With r2SCAN meta-GGA, we obtain for NiCo2Zr2 [Immm, No. 71] (+0.8% biaxial strain in the (001) plane) a DOS near EF (about ±0.2 eV) of 1.106 states/eV per atom, a strain energy per atom of 1.024 meV atom⁻¹ and an average in-plane normal stress (+ tensile, − compressive) of 1.446 GPa.
With SOGGA, we obtain for Sn2Ir2La [I4/mmm, No. 139] (on the lattice of LaIr2Ga2) a DOS near EF (about ±0.2 eV) of 0.504 states/eV per atom.
With GGA-PBEsol, we obtain for GaZn3Y4 [R-3m, No. 166] (+3.6% uniaxial strain along [1-100], other dimensions held) a DOS near EF (about ±0.2 eV) of 0.942 states/eV per atom, a strain energy per atom of 10.14 meV atom⁻¹ and an applied uniaxial stress (σ > 0 for tension) of 4.098 GPa.
With r²SCAN+SOC, we obtain for TaAl2C2 [Immm, No. 71] (at 1.5 GPa) a DOS near EF (about ±0.2 eV) of 0.344 states/eV per atom.
Calculations on WAs [I41md, No. 109] (on the lattice of TaAs) with TPSS yield a DOS near EF (about ±0.2 eV) of 0.702 states/eV per atom and a Fermi velocity averaged over the Fermi surface of 3.728 10⁵ m/s.
With PBEsol+SOC, we obtain for Mn2C [I4/mcm, No. 140] a DOS near EF (about ±0.2 eV) of 1.014 states/eV per atom, a maximum site-projected spin moment of 0.306 Bohr magnetons and a maximum on-site orbital magnetic moment (absolute value) of 0.003 Bohr magnetons.
With DFT-LDA, we obtain for Ag3Ti [Fm-3m, No. 225] a DOS near EF (about ±0.2 eV) of 0.822 states/eV per atom and a Fermi velocity averaged over the Fermi surface of 3.268 10⁵ m/s.
With HSE06 hybrid DFT, we obtain for AlIn4N4As [I-4m2, No. 119] a DOS near EF (about ±0.2 eV) of 0.079 states/eV per atom.
With r2SCAN meta-GGA, we obtain for OsCaBa2O6 [I4/m, No. 87] (remark: not the ground state) a DOS near EF (about ±0.2 eV) of 0.452 states/eV per atom, an electron spin polarization in an energy window around EF of 99.98 % and a maximum site-projected spin moment of 1.405 Bohr magnetons.
With r2SCAN meta-GGA, we obtain for CoTi [Pm-3m, No. 221] (-1.2% uniaxial strain along [111]) a DOS near EF (about ±0.2 eV) of 0.586 states/eV per atom, a Fermi velocity averaged over the Fermi surface of 4.316 10⁵ m/s, an electron spin polarization in an energy window around EF of 68.33 % and a maximum site-projected spin moment of 1.391 Bohr magnetons.
Calculations on MoTi3 [Cmcm, No. 63] with DFT-LDA (remark: doubtful: the average over energy may be far from the value at the Fermi level itself, and can even change the other way) yield a DOS near EF (about ±0.2 eV) of 1.466 states/eV per atom.
Calculations on InAg7 [Fm-3m, No. 225] with WC (remark: doubtful: the k-mesh, or the interpolation on it, may be too coarse) yield a DOS near EF (about ±0.2 eV) of 0.209 states/eV per atom.